## β-Ga2O3 (C2/m), Ir on Ga's site, site 4i at 0.34 0 0.19
hybrid DFT (HSE06) results
trap level Et − Ev (2+/+): 0.92 eV
trap depth Ec − Et (2+/+): 3.29 eV
trap level Et − Ev (+/0): 2.22 eV
donor ionization energy (+/0): 1.99 eV
measured: Ga2O3 (C2/m): defect level below the conduction band 2.25 eV (single crystal, for Ir, deep donor, Ir3+/Ir4+, Ga(II) site, optical threshold, photoinduced IR absorption)